Relaxed structures from a DFT study of Te on Se's site beside a vacancy of Se across the layer in free-standing monolayer 2H-WSe2

They can include metastable forms and reference structures, such as a clean host or a free molecule. Learned potentials proposed many of the starting structures, and made any amorphous part.

A slab (Se70TeW36), relaxed in rev-vdW-DF2:
107
Lattice="19.8263 0 0 -9.9132 17.1701 0 0 0 19" pbc="T T F"
Se 8.25 4.762 7.543
Se 11.575 4.763 7.543
Se 6.597 7.626 7.543
Se 9.913 7.632 7.532
Se 13.229 7.626 7.543
Se 8.26 10.506 7.543
Se 11.566 10.506 7.543
Se 6.568 1.904 7.572
Se 9.913 1.905 7.553
Se 13.258 1.904 7.573
Se 4.926 4.752 7.573
Se 14.9 4.752 7.573
Se -3.282 7.599 7.572
Se 0 7.569 7.608
Se 3.281 7.598 7.572
Se -4.954 10.495 7.553
Se -1.649 10.477 7.569
Se 1.648 10.477 7.569
Se 4.953 10.495 7.553
Se -6.626 13.392 7.572
Se -3.317 13.366 7.568
Se 0 13.355 7.565
Se 3.316 13.366 7.569
Se 6.625 13.391 7.572
Se 9.913 13.39 7.572
Se -5.011 16.248 7.608
Se -1.668 16.222 7.569
Se 1.668 16.222 7.569
Se 5.011 16.248 7.609
Se 3.169 1.912 7.67
Se 16.657 1.912 7.67
Se -1.589 4.651 7.671
Se 1.588 4.651 7.671
Se -8.333 16.332 7.67
Se 8.331 16.331 7.671
W 9.913 0.002 9.239
W 8.253 2.86 9.231
W 11.573 2.86 9.231
W 6.602 5.72 9.23
W 9.913 5.723 9.215
W 13.223 5.72 9.23
W -4.951 8.58 9.231
W 4.95 8.579 9.231
W 8.26 8.586 9.215
W 11.566 8.586 9.215
W -3.306 11.446 9.239
W 0 11.444 9.245
W 3.305 11.446 9.239
W -6.611 11.454 9.23
W 6.61 11.455 9.231
W 9.913 11.454 9.23
W -1.655 14.31 9.245
W 1.655 14.31 9.245
W 3.272 0.019 9.337
W 6.595 0.005 9.259
W 13.23 0.005 9.26
W 16.553 0.019 9.337
W 4.936 2.865 9.273
W 14.89 2.865 9.274
W 0 5.687 9.337
W 3.296 5.704 9.273
W 16.529 5.705 9.273
W -1.65 8.572 9.259
W 1.649 8.572 9.259
W -4.967 14.318 9.259
W 4.966 14.317 9.26
W 8.273 14.324 9.273
W 11.552 14.325 9.273
W 0 0.123 9.427
W -1.545 2.8 9.427
W 1.546 2.799 9.427
Se 6.616 1.916 10.932
Se 9.913 1.914 10.911
Se 13.21 1.916 10.933
Se 4.971 4.778 10.938
Se 8.265 4.774 10.903
Se 11.56 4.774 10.903
Se 14.854 4.778 10.938
Se -3.315 7.634 10.933
Se 3.314 7.633 10.933
Se 6.614 7.633 10.903
Se 9.913 7.632 10.894
Se 13.211 7.633 10.903
Se -4.963 10.49 10.911
Se -1.656 10.495 10.925
Se 1.655 10.495 10.926
Se 4.962 10.49 10.911
Se 8.262 10.487 10.903
Se 11.564 10.487 10.903
Se -6.612 13.345 10.932
Se 6.611 13.345 10.933
Se 9.913 13.337 10.937
Se -3.305 13.351 10.925
Se -0.001 13.355 10.924
Se 3.304 13.351 10.926
Se -1.649 16.219 10.925
Se 1.648 16.218 10.926
Se 3.322 1.933 11.013
Se 16.505 1.934 11.013
Se -1.683 4.772 11.013
Se 1.682 4.771 11.012
Se 0 7.645 10.963
Se -8.275 16.189 11.012
Se -4.946 16.21 10.963
Se 4.945 16.21 10.963
Se 8.274 16.188 11.012
Te 0 1.907 11.468

A slab (Se70TeW36, charge -1, net moment 1 μB), relaxed in rev-vdW-DF2:
107
Lattice="19.8263 0 0 -9.9132 17.1701 0 0 0 19" pbc="T T F"
Se 8.248 4.759 7.54
Se 11.574 4.763 7.547
Se 6.593 7.623 7.538
Se 9.912 7.632 7.531
Se 13.228 7.627 7.547
Se 4.953 10.495 7.545
Se 8.26 10.51 7.538
Se 11.568 10.509 7.541
Se 3.188 1.88 7.647
Se 6.572 1.897 7.571
Se 9.914 1.903 7.554
Se 13.257 1.908 7.579
Se 4.918 4.743 7.569
Se 14.896 4.755 7.589
Se -3.285 7.598 7.579
Se -0.005 7.562 7.608
Se 3.273 7.591 7.563
Se -4.952 10.495 7.554
Se -1.648 10.473 7.567
Se 1.648 10.475 7.561
Se -6.618 13.392 7.572
Se -3.31 13.361 7.569
Se 0.003 13.353 7.562
Se 3.318 13.368 7.561
Se 6.628 13.402 7.563
Se 9.917 13.402 7.569
Se -4.992 16.237 7.606
Se -1.66 16.218 7.568
Se 1.672 16.223 7.567
Se -8.295 16.33 7.647
Se 5.015 16.255 7.608
Se 16.645 1.931 7.68
Se 1.576 4.613 7.684
Se -1.611 4.653 7.68
Se 8.359 16.36 7.684
W 9.917 -0.001 9.239
W 8.252 2.857 9.229
W 11.568 2.86 9.234
W 6.598 5.715 9.223
W 9.908 5.723 9.214
W 13.216 5.724 9.237
W -4.954 8.584 9.234
W 4.944 8.577 9.221
W 8.256 8.588 9.208
W 11.563 8.59 9.214
W -3.301 11.444 9.239
W 0.002 11.442 9.241
W 3.305 11.447 9.23
W -6.609 11.457 9.229
W 6.609 11.462 9.221
W 9.915 11.46 9.223
W -1.649 14.307 9.245
W 1.658 14.309 9.241
W 3.301 0.002 9.338
W 13.229 0.003 9.261
W 16.546 0.035 9.338
W 4.936 2.853 9.27
W 14.878 2.867 9.29
W -0.019 5.686 9.338
W 3.291 5.7 9.267
W 16.522 5.714 9.29
W -1.649 8.574 9.262
W 1.648 8.571 9.253
W -8.263 14.33 9.27
W -4.956 14.313 9.261
W 4.967 14.319 9.253
W 8.275 14.332 9.267
W -3.308 17.167 9.261
W 0.085 0.148 9.414
W 1.565 2.715 9.413
W -1.614 2.841 9.47
Se 6.616 1.912 10.931
Se 9.909 1.912 10.91
Se 13.198 1.912 10.939
Se 4.963 4.774 10.928
Se 8.258 4.773 10.899
Se 11.552 4.775 10.905
Se -3.318 7.646 10.939
Se 3.309 7.626 10.925
Se 6.608 7.632 10.892
Se 9.906 7.635 10.889
Se 13.206 7.64 10.905
Se -4.962 10.494 10.911
Se -1.651 10.495 10.925
Se 1.659 10.493 10.918
Se 4.962 10.49 10.899
Se 8.26 10.493 10.892
Se 11.561 10.493 10.899
Se -6.608 13.346 10.931
Se -3.296 13.346 10.926
Se 3.308 13.349 10.918
Se 9.913 13.347 10.928
Se 0.006 13.351 10.921
Se 6.615 13.353 10.925
Se -1.64 16.214 10.926
Se 1.651 16.214 10.925
Se 3.334 1.919 11.017
Se 16.468 1.922 11.042
Se 1.674 4.746 10.988
Se -1.692 4.81 11.043
Se 14.844 4.785 10.951
Se 0.004 7.641 10.96
Se -8.256 16.184 11.018
Se -4.927 16.2 10.97
Se 4.951 16.208 10.96
Se 8.293 16.209 10.989
Te -0.021 1.92 11.469
